{"formula": "triclinic ZnTi8Sb2", "sg": "P-1", "case": "neutral antisite zinc on the titanium sublattice (site 1 of 4), 33-atom cell, from the pure elements", "xc": "r2SCAN+SOC", "remark": "doubtful: it includes the strain energy of another functional's geometry", "defect formation energy [eV]": 0.25}
{"formula": "tetragonal NaCsSe", "sg": "P4/nmm", "case": "neutral sodium vacancy, 24-atom cell, from the pure elements", "xc": "hybrid DFT (HSE06)", "remark": "doubtful: it includes the strain energy of another functional's geometry", "defect formation energy [eV]": 3.06}
{"formula": "trigonal Ga8As7Sb", "sg": "P3m1", "case": "neutral native arsenic interstitial, 48-atom cell, from the pure elements", "xc": "r2SCAN+D3(BJ)-ATM", "defect formation energy [eV]": 3.02}
{"formula": "rhombohedral Al2Ti4HfC3", "sg": "R-3m", "case": "neutral aluminum vacancy, 40-atom cell, from the pure elements", "xc": "r2SCAN+SOC", "remark": "doubtful: it includes the strain energy of another functional's geometry", "defect formation energy [eV]": 2.88}
{"formula": "Al8PAs3Sb4", "sg": "Pm", "case": "neutral Sb vacancy (site 4 of 4), 32-atom cell, from the pure elements", "xc": "DFT-PBEsol", "defect formation energy [eV]": 2.81}
{"formula": "monoclinic SnZnKCs", "sg": "P21/m", "case": "neutral antisite tin on the zinc sublattice, 32-atom cell, from the pure elements", "xc": "PET-OMat-S+D3(BJ) (machine-learned potential)", "defect formation energy [eV]": 0.20}
{"formula": "trigonal V4CP2N", "sg": "P-3m1", "case": "neutral nitrogen vacancy, 32-atom cell, from the pure elements", "xc": "mBEEF", "remark": "doubtful: it includes the strain energy of another functional's geometry", "defect formation energy [eV]": 1.36}
{"formula": "monoclinic SnSi5N8", "sg": "Pm", "case": "neutral nitrogen vacancy (site 4 of 8), 28-atom cell, from the pure elements", "xc": "DFT-PBEsol", "defect formation energy [eV]": 1.64}
{"formula": "rhombohedral AgPd2RhMg4", "sg": "R-3m", "case": "neutral rhodium vacancy, 32-atom cell, from the pure elements", "xc": "DFT-PBEsol", "defect formation energy [eV]": 0.82}
{"formula": "trigonal TiHf4S10", "sg": "P-3m1", "case": "neutral sulfur vacancy (site 1 of 5), 45-atom cell, from the pure elements", "xc": "MACE-MPA-0+D3(BJ) (machine-learned potential)", "defect formation energy [eV]": 3.58}
{"formula": "monoclinic BiIn2SbTe4", "sg": "P2/m", "case": "neutral tellurium vacancy (next to 1 Bi, 3 In and 2 Sb), 32-atom cell, from the pure elements", "xc": "DFT (LDA)", "remark": "doubtful", "defect formation energy [eV]": 0.96}
{"formula": "K2PdNiH6", "sg": "P-3m1", "case": "neutral Ni interstitial, 30-atom cell, from the pure elements", "xc": "DFT-PBEsol", "defect formation energy [eV]": 1.29}
{"formula": "tetragonal Mg2KCsSb2", "sg": "P4mm", "case": "neutral antisite cesium on the potassium sublattice, 24-atom cell, from the pure elements", "xc": "DFT-PBEsol", "defect formation energy [eV]": -0.09}
{"formula": "orthorhombic Zr3Hf", "sg": "Pmm2", "case": "neutral antisite zirconium on the hafnium sublattice, 32-atom cell, Hf-rich", "xc": "r2SCAN+SOC", "remark": "doubtful: it includes the strain energy of another functional's geometry", "defect formation energy [eV]": -0.01}
{"formula": "hexagonal SnNi2Sb", "sg": "P-6m2", "case": "neutral tin vacancy, 32-atom cell, from the pure elements", "xc": "optB86b-vdW", "remark": "doubtful: it includes the strain energy of another functional's geometry", "defect formation energy [eV]": 2.67}
{"formula": "Ni2GaS3", "sg": "Cc", "case": "neutral S vacancy (site 3 of 3), 36-atom cell, from the pure elements", "xc": "rMS-RPBEl", "remark": "doubtful: it includes the strain energy of another functional's geometry", "defect formation energy [eV]": 1.76}
{"formula": "Rh4PtAl5", "sg": "P4/mmm", "case": "neutral Al vacancy (site 3 of 3), 40-atom cell, from the pure elements", "xc": "DFT-PBEsol", "defect formation energy [eV]": 2.76}
{"formula": "ScGaAlN3", "sg": "Cmc21", "case": "neutral Sc interstitial, 24-atom cell, from the pure elements", "xc": "TPSS", "remark": "doubtful: it includes the strain energy of another functional's geometry", "defect formation energy [eV]": 4.47}
{"formula": "trigonal In4Ag2Au3", "sg": "P3m1", "case": "neutral antisite silver on the gold sublattice (next to 1 Ag and 7 In), 36-atom cell, from the pure elements", "xc": "PET-MAD-S 1.6 (machine-learned potential)", "defect formation energy [eV]": 0.75}
{"formula": "tetragonal Al3CoRu2", "sg": "P4/nmm", "case": "neutral carbon in an interstitial position, 24-atom cell, from the pure elements", "xc": "r2SCAN+rVV10", "remark": "doubtful", "defect formation energy [eV]": 1.61}
{"formula": "YbPdBi", "sg": "F-43m", "case": "neutral Pd interstitial, 24-atom cell, from the pure elements", "xc": "MS-PBEl", "remark": "doubtful: it includes the strain energy of another functional's geometry", "defect formation energy [eV]": -0.53}
{"formula": "hexagonal chromium dinitride", "sg": "P63/mmc", "case": "neutral oxygen in an interstitial position, 54-atom cell, N-rich", "xc": "r2SCAN+rVV10", "remark": "doubtful: it includes the strain energy of another functional's geometry", "defect formation energy [eV]": 5.43}
{"formula": "orthorhombic AlGa3InN5", "sg": "Imm2", "case": "neutral nitrogen vacancy (site 1 of 5), 50-atom cell, from the pure elements", "xc": "hybrid DFT (HSE06)", "remark": "doubtful: it includes the strain energy of another functional's geometry", "defect formation energy [eV]": 4.75}
{"formula": "monoclinic Hf2Se3Te", "sg": "P2/m", "case": "neutral antisite tellurium on the selenium sublattice (site 3 of 3), 24-atom cell, from the pure elements", "xc": "HSE06+D3(BJ)", "remark": "doubtful: it includes the strain energy of another functional's geometry", "defect formation energy [eV]": 0.76}
{"formula": "Sc7P3", "sg": "P63mc", "case": "neutral Sc interstitial, 40-atom cell, Sc-rich", "xc": "WC", "remark": "doubtful: it includes the strain energy of another functional's geometry", "defect formation energy [eV]": 3.00}
{"formula": "monoclinic ZnBeTe2", "sg": "Cm", "case": "neutral zinc vacancy (site 1 of 2), 32-atom cell, from the pure elements", "xc": "DFT-PBEsol", "defect formation energy [eV]": 2.16}
{"formula": "TiV2Co9", "sg": "P4/mmm", "case": "neutral Ti vacancy, 48-atom cell, from the pure elements", "xc": "DFT (r2SCAN)", "remark": "doubtful", "defect formation energy [eV]": 0.36}
{"formula": "orthorhombic BiAuCs2", "sg": "Cmcm", "case": "neutral cesium vacancy, 32-atom cell, from the pure elements", "xc": "DFT (r2SCAN)", "defect formation energy [eV]": 1.44}
{"formula": "K2ZnF4", "sg": "I4/mmm", "case": "neutral Zn vacancy, 35-atom cell, from the pure elements", "xc": "hybrid DFT (HSE06)", "remark": "doubtful: it includes the strain energy of another functional's geometry", "defect formation energy [eV]": 9.98}
{"formula": "monoclinic GaInP2", "sg": "Cm", "case": "neutral gallium vacancy (site 2 of 2), 32-atom cell, from the pure elements", "xc": "AM05", "remark": "doubtful: it includes the strain energy of another functional's geometry", "defect formation energy [eV]": 4.42}
{"formula": "tetragonal InCu", "sg": "I4/m", "case": "neutral indium vacancy, 24-atom cell, In-rich", "xc": "DFT (r2SCAN)", "defect formation energy [eV]": 1.26}
{"formula": "cubic CoRuMgSi", "sg": "F-43m", "case": "neutral antisite ruthenium on the cobalt sublattice, 32-atom cell, from the pure elements", "xc": "DFT (LDA)", "defect formation energy [eV]": 0.34}